Simulation summary

α-Al2O3 [R-3c, no. 167], Be atom occupying an Al lattice site, charge +1, spin 1, about C1 symmetry, nucleus: Al with 6 O at 1.84 to 2.02 Å, 1.98 Å from the atom with the most spin; r²SCAN on HSE06 geometries; aluminum-27 nuclear quadrupole coupling eQV_zz/h 4.43 MHz; spin density integrated over the atom's Voronoi cell -0.011 electrons
diffusion of the pair of substitutional Si and a vacancy on Al sites along the Σ5 (310)[001] symmetric tilt grain boundary in CsCl-type RhAl; r²SCAN (remark: not checked against measurements); ΔE_seg (reference: same defect in bulk RhAl, negative = segregation favored) -0.67 eV
layered hexagonal (held flat) AlN with O on 6.25% of the anion sites and compensating vacancies on 2.08% of the cation sites, clamped to the wurtzite phase's (0001) plane at +2% biaxial strain, Al47N45O3 cell; LDA (remark: not checked against measurements); energy above the wurtzite film 228.4 meV per formula unit
RuCp2 adsorbed on Ge(110), with one H on each top Ge atom, molecular adsorption, coverage 0.74 nm⁻²; r²SCAN+rVV10; adsorption-induced deformation energy of the surface 0.00 eV; adsorbate contribution to the deformation energy 0.00 eV; E_int between the deformed adsorbate and surface -0.40 eV; nonlocal dispersion contribution to the adsorption energy -0.32 eV
substitutional tin on an tantalum site in a-Ta4N, mean across local environments, one per site; PBEsol on r²SCAN geometries (remark: not checked against measurements; a learned potential made the glass; some hops don't start from their lowest state; some hops differ from the host atom's; only 2 sites gave a value; sites were chosen for an easy hop of the host's atom); binding energy of the solute–V_Ta pair at neighbouring sites (positive = bound) 0.27 eV
a-GaZnO (Ga:Zn = 1:2), Ga atom (bonded to 4 O; 2.45 Å from the defect) at an O vacancy holding two H (charge +2; as one H on metal and a hydroxyl; the missing O was bonded to 4 Zn; nearest metals Zn at 1.8 Å, Zn at 1.9 Å, Zn at 2.1 Å, Zn at 2.4 Å and Zn at 3.4 Å); LAK on r²SCAN geometries (remark: such values missed their lab check; a learned potential made the glass); ⁷¹Ga quadrupolar coupling constant C_Q 23.9 MHz
CuCl(110), reaction Cu* + Cl* + C2H6(g) → Cu(C2H5)* + HCl(g) at a top Cu atom (originally bonded to 3 Cl), 1.60 nm² cell; r²SCAN+rVV10 (remark: not checked against measurements; the whole slab distorted, so it may not be the real surface); reaction energy of the ligand uptake step 1.80 eV
diamond cubic Si, defect pair of a Mn interstitial and a Ga substitutional, charge +1, spin 5/2, about C3v symmetry, nucleus: Si with 4 Si at 2.34 to 2.42 Å and 1 Mn at 2.52 Å, 2.52 Å from the atom with the most spin, mean of 3 alike; r²SCAN on HSE06 geometries; spin density integrated over the atom's Voronoi cell 0.060 electrons
(110)-oriented orthorhombic HfSi2 surface [Cmcm, no. 63], C49 structure, axes c < a < b, 17.7 Å slab, relaxed in the 1×1 cell, cut between atomic planes 0.70 Å apart, with Si outermost on both sides, on one of the slab's two faces, for the outermost Si atom; r²SCAN (remark: r2SCAN probably overstates the clean faces' magnetism; may depend on the slab's thickness; the slab may have begun to change phase, so it may depend on the thickness); d_min(Si-Si), lower of 2 distinct values 2.328 Å; nearest-neighbour Si-Si distance, larger of 2 distinct values 2.464 Å; site-resolved magnetic moment 0.00 Bohr magnetons
amorphous Ga-Zn oxide (Ga:Zn = 2:1), O atom (bonded to 2 Ga and 1 Zn; 2.95 Å from the defect) at an O vacancy (charge 0; the missing O was bonded to 2 Ga and 1 Zn; nearest metals Ga at 1.5 Å, Ga at 1.6 Å, Zn at 3.3 Å, Ga at 3.3 Å and Ga at 3.5 Å); LAK on r²SCAN geometries (remark: such values missed their lab check; a learned potential made the glass); ¹⁷O quadrupole coupling constant (C_Q) 3.56 MHz
interstitial O near the interface of monoclinic HfO2(001) on amorphous SiO2, 0.1 Å into the monoclinic HfO2 from interface 1, bonded to 1 O at charge +2, bonded to 2 Si at charge -2; r²SCAN (remark: one site in one model; a metastable level in HSE06; includes a wider rearrangement of the stack; the defect moves or rebonds away from this site; not converged with the cell's size; its depth differs with its charge; the same calculation in HSE06 missed its lab check); trap energy above the monoclinic HfO2 valence band, +2/+1 transition 1.86 eV; trap energy above the monoclinic HfO2 valence band, +1/0 transition 0.40 eV; trap energy above the monoclinic HfO2 valence band, 0/-1 transition 1.13 eV
amorphous multicomponent oxide with In, Ga and Zn cations in a mole ratio of 3:2:1, Ga atom (bonded to 6 O; 3.90 Å from the defect) at an O vacancy holding one H (charge -1; as H on metal; the missing O was bonded to 1 In, 2 Ga and 1 Zn; nearest metals Ga at 1.8 Å, In at 1.9 Å, Ga at 2.3 Å, Zn at 2.3 Å and Ga at 3.5 Å); LAK on r²SCAN geometries (remark: such values missed their lab check; a learned potential made the glass; metals trap two of the electrons, and in HSE06 such forms are almost never as stable as charge +1); ⁷¹Ga quadrupolar coupling constant C_Q 16.5 MHz